{"formula": "Zr3TaMn8", "sg": "R3m", "case": "spins ferromagnetic", "xc": "r2SCAN meta-GGA", "computed VBM–CBM gap [eV]": 0.00}
{"formula": "NbRe", "sg": "#65", "xc": "MACE-MPA-0 (machine-learned potential)", "atomic volume [Å³ per atom]": 16.3}
{"formula": "ScAl2Ga2N5", "sg": "I-4m2", "case": "Imm2 order with 0% unlike pairs", "xc": "HSE06 hybrid DFT", "atomic volume [Å³ per atom]": 11.5}
{"formula": "RuNi₃", "sg": "#221", "xc": "WC", "bulk modulus K [GPa]": 255}
{"formula": "Hg₃Zn₄Te₇", "sg": "#8", "xc": "HSE06 hybrid DFT", "mass per unit volume [g/cc]": 6.604, "average nearest-neighbor distance [Å]": 2.699, "lattice constant a [Å]": 14.81, "cell length b [Å]": 4.465, "unit-cell edge length c [Å]": 13.43, "conventional unit cell angle β [°]": 95.94}
{"formula": "VCo₅Al₂", "sg": "#166", "xc": "DFT-LDA", "remark": "doubtful: the run may have ended in a false, metastable or unconverged electronic or spin state", "N(E) within ~0.2 eV of E_F [states/eV per atom]": 2.031, "maximum local spin moment [μ_B]": 0.011}
{"formula": "Ag₄Al₃", "sg": "#107", "case": "(001) plane strained biaxially by +2.4%", "xc": "r2SCAN meta-GGA", "out-of-plane strain ε_⊥ for the (001) orientation [%]": -3.588}
{"formula": "Hf₂C", "sg": "#62", "xc": "r2SCAN meta-GGA", "formation energy from the elements [eV per atom]": -0.78}
{"formula": "CaUSi4", "sg": "Pmma", "xc": "SevenNet-0 (machine-learned potential)", "remark": "not the ground state", "atomic volume [Å³ per atom]": 19.2}
{"formula": "NbWSi₃C₅", "sg": "#156", "xc": "r2SCAN meta-GGA", "N(E) within ~0.2 eV of E_F [states/eV per atom]": 0.282}
{"formula": "RuCo6", "sg": "C2/m", "case": "+1% biaxial strain in the (100) plane", "xc": "r2SCAN meta-GGA", "N(E) within ~0.2 eV of E_F [states/eV per atom]": 0.681, "spin polarisation in the vicinity of the Fermi level [%]": -55.41, "maximum local spin moment [μ_B]": 1.904}
{"formula": "PbIn₂O₄", "sg": "#227", "case": "cell parameters taken from CaIn₂O₄", "xc": "MACE-MPA-0 (machine-learned potential)", "bulk modulus K [GPa]": 127}